First-principles data

At the PET-MAD-S 1.6 (machine-learned potential) level, Hg₃In₃As₂PSe₃ (No. 8) shows a lowest optical phonon at the zone centre (negative if imaginary) of 25.80 cm⁻¹.